Calculated properties

HfN (space group Fm3̄m), unsupported (100) film with a thickness of 1.35 nm, made, 6-atomic-layer-thick film; DFT (r2SCAN); density of states at the Fermi level 0.250 states/(eV atom)
NiSi₂ (space group Fm3̄m), tungsten atoms randomly occupying nickel lattice sites, 17% of Ni sites, equivalent to 5.8 per 100 total lattice sites; DFT-PBEsol; density of states at the Fermi level 0.24 states/(eV atom)
AlCu₃ (space group Pmmn), unsupported (010) film with a thickness of 1.16 nm, made, 9-layer slab with symmetric mixed Al/Cu termination, a shorter than b; PBEsol on rescaled r2SCAN geometries; density of states at the Fermi level 0.272 states/(eV atom)
AlRu (space group Pm3̄m), zinc atoms randomly occupying ruthenium lattice sites, 12% of Ru sites, equivalent to 6.1 per 100 total lattice sites; LDA on PBEsol geometries; density of states at the Fermi level 0.58 states/(eV atom)
Al₃Pd₂ (space group P3̄m1), unsupported (0001) film with a thickness of 2.06 nm, made, 20 atomic planes, both surfaces ending in Al 1.02 Å above the adjacent Pd plane as cut; DFT (r2SCAN); density of states at the Fermi level 0.188 states/(eV atom)
NbP (space group I4₁md), unsupported (100) film with a thickness of 0.67 nm, made, slab of 4 atomic layers, ordered N adlayer (2.6 atoms/nm²) on the top surface; DFT (r2SCAN) (remark: magnetic here, unlike the bulk, perhaps spuriously; functionals differ widely on its moments); DOS(EF) normalised by the number of atoms in the conductor 0.603 states/(eV atom)
Re (space group P63/mmc), free-standing 0.67 nm thick (0001) film, 3 atomic layers; PBEsol on rescaled r2SCAN geometries; density of states at the Fermi level 1.31 states/(eV atom)
MoP (space group P6̄m2), unsupported (101̄0) film with a thickness of 1.12 nm, made, 8 atomic layers thick, inequivalent surfaces, P-terminated top covered by an ordered oxygen overlayer at 9.7 atoms nm⁻²; DFT (r2SCAN); DOS(EF) normalised by the number of atoms in the conductor 0.442 states/(eV atom)
Ti₅Si₃ (space group P6₃/mcm), random vacancies on the Si sublattice, 6.2 per 100 lattice sites, i.e. 17% of the Si sublattice, ferromagnetic initialization; r2SCAN on PBEsol geometries (remark: this functional tends to overestimate metals' moments; relaxed without spin); density of states at the Fermi level 0.68 states/(eV atom)
Os2Al3 (space group I4/mmm), free-standing 2.2 nm thick (110) film, 10 atomic layers; RPBE on rescaled r2SCAN geometries; density of states at the Fermi level 0.566 states/(eV atom)
TiSi (space group Pnma), unsupported (001) film with a thickness of 1.75 nm, made, 28 atomic planes, top and bottom Si/Ti-terminated and truncated 1.13 Å above the next Si/Ti plane; PBEsol on rescaled r2SCAN geometries; density of states at the Fermi level 0.594 states/(eV atom)
ScAl₃ (space group Pm3̄m), tungsten atoms randomly occupying aluminum lattice sites, 16% of Al sites, equivalent to 12.0 per 100 total lattice sites; r2SCAN on PBEsol geometries; density of states at the Fermi level 0.43 states/(eV atom)
Al₂Cu (space group I4/mcm), zirconium atoms randomly occupying aluminum lattice sites, 18% of Al sites, equivalent to 11.9 per 100 total lattice sites; DFT-PBEsol (remark: many defects may have changed form on relaxing); density of states at the Fermi level 0.42 states/(eV atom)
Ta₂N (space group P3̄m1), unsupported Ø 0.46 nm nanowire with [0001] axial orientation, made, 6-atom Ta₄N₂ repeat unit; PBEsol + non-self-consistent spin-orbit coupling on rescaled r2SCAN geometries (remark: run without spin, though it may be magnetic); density of states at the Fermi level 1.49 states/(eV atom)
TaC (space group Fm-3m), free-standing 1.93 nm thick (111) film, 15 atomic layers, both faces Ta-terminated; DFT (r2SCAN); density of states at the Fermi level 0.369 states/(eV atom)